With PBEsol, we obtain for ordered PbZr<sub>0.5</sub>Hf<sub>0.5</sub>O<sub>3</sub> (I4mm) an average electron effective mass of 0.32 m₀.
With revPBE, we obtain for KTaO<sub>3</sub> (potassium tantalum oxide) (Pm-3m) an average electron effective mass of 0.41 m₀. In the lab, it shows an electron mass of 0.69 m_e (perovskite).
Calculations on Ge5Si7 (Cm) with PBEsol (remark: doubtful) yield an average electron effective mass of 0.31 m₀.
With PBE, we obtain for ZrGeSi2O8 (P2/m) (+1% biaxial strain in the (100) plane) an average electron effective mass of 0.64 m₀.
Calculations on Al3PAsSb (Cm) with LDA yield an average electron effective mass of 0.33 m₀.
With r2SCAN, we obtain for La1 N1 O2 Ti1 (Pmma) (at a pressure of 5 GPa) an average electron effective mass of 0.49 m₀.
Calculations on SrAg<sub>4</sub>CdO<sub>4</sub> (strontium silver cadmium oxide) (C2) with PBE yield an average electron effective mass of 0.50 m₀.
With revPBE+D3(BJ), we obtain for AlP (R-3m) (at 12 GPa) an average electron effective mass of 0.19 m₀.
With PBEsol, we obtain for ordered Ge<sub>0.25</sub>Si<sub>0.75</sub>O<sub>2</sub> (C2/m) an average electron effective mass of 0.44 m₀.
With PBE, we obtain for ordered Ba<sub>0.5</sub>Sr<sub>0.5</sub>HfO<sub>3</sub> (P4/mmm) (uniaxial strain ε = -1% along [010]) an average electron effective mass of 0.48 m₀.
Calculations on ordered Ga<sub>0.5</sub>Al<sub>0.5</sub>BN<sub>2</sub> (Cm) with r2SCAN+D3(BJ) yield an average electron effective mass of 0.66 m₀.
With r2SCAN, we obtain for Rh2O3(II)-type In<sub>2</sub>O<sub>3</sub> an average electron effective mass of 0.17 m₀. Measurements on In2O3 (cubic, Ia-3) find an electron mass of 0.3 m_e.
With PBE, we obtain for alpha-LiAlO<sub>2</sub> (R-3m) an average electron effective mass of 0.52 m₀.
With vdW-DF-cx, we obtain for Cl1 P1 Zr1 (P-4m2) an average electron effective mass of 0.22 m₀.
Calculations on ordered ZnIn<sub>0.5</sub>Al<sub>1.5</sub>O<sub>4</sub> (R-3m) (at a pressure of 8 GPa) with PBE yield an average electron effective mass of 0.30 m₀.
Calculations on ordered Mg<sub>0.375</sub>Cd<sub>0.625</sub>O (Pm) with WC (remark: doubtful: the gap is so narrow that the bands may be inverted) yield an average electron effective mass of 0.12 m₀.
With PBE, we obtain for ordered CuIn<sub>0.5</sub>Al<sub>0.5</sub>O<sub>2</sub> (Imm2) (ε<sub>biax</sub> = -1% in the (100) plane) an average electron effective mass of 0.54 m₀.
Calculations on Ge2 In2 O7 (Fd-3m) with PBEsol yield an average electron effective mass of 0.19 m₀.
With GLLB-SC, we obtain for Y<sub>3</sub>In<sub>5</sub>N<sub>8</sub> (yttrium indium nitride) (Cmm2) (ε<sub>biax</sub> = +2.4% in the (001) plane) an average electron effective mass of 0.19 m₀.
Calculations on Ge3SiO8 (C2) (+3% uniaxial strain along [100], other dimensions held) with PBE yield an average electron effective mass of 0.53 m₀.
With r2SCAN, we obtain for In3GaP4 (Cm) (+1.5% biaxial strain in the (001) plane) an average electron effective mass of 0.08 m₀.
Calculations on O4 Pb1 S1 (Pmn2<sub>1</sub>) with PW91 yield an average electron effective mass of 0.80 m₀.
With PBEsol, we obtain for ordered Cd<sub>0.75</sub>Zn<sub>0.25</sub>Te<sub>0.5</sub>Se<sub>0.5</sub> (Cmm2) an average electron effective mass of 0.06 m₀.
With r2SCAN, we obtain for Ge1 In1 O7 Sc1 Si1 (C2) (C2-ordered, unlike-pair fraction 100%) an average electron effective mass of 0.45 m₀.
Calculations on CdZn3S4 (P3m1) (+1% biaxial strain in the (0001) plane) with PBEsol yield an average electron effective mass of 0.15 m₀.
Calculations on I1 P1 Zr1 (P3m1) with vdW-DF2 yield an average electron effective mass of 1.45 m₀.
With LDA, we obtain for As1 Na6 O8 P1 (P23) an average electron effective mass of 0.46 m₀.
With rev-vdW-DF2, we obtain for ordered WS<sub>0.25</sub>Se<sub>1.75</sub> (P3m1) (ε<sub>biax</sub> = +2.4% in the (0001) plane) an average electron effective mass of 0.46 m₀.
With GLLB-SC, we obtain for GaAlP2 (R3m) (on the lattice of GaAlAs2) an average electron effective mass of 0.13 m₀.
Calculations on Al1 As2 Ga2 Sb1 (Cm) (ε<sub>biax</sub> = +2% in the (001) plane) with LDA yield an average electron effective mass of 0.04 m₀.
Calculations on ordered Cd<sub>0.5</sub>Zn<sub>0.5</sub>Al<sub>2</sub>O<sub>4</sub> (F-43m) with PBE yield an average electron effective mass of 0.32 m₀.
Calculations on ordered Sc<sub>0.5</sub>In<sub>0.5</sub>N (C2/c) with WC yield an average electron effective mass of 0.20 m₀.